## Ag2 O4 Si1 Zn1 in I-4, temperature: 800, phases: crystal
r²SCAN results
AIMD crystal volume at 800 K: 13.21 Å3/atom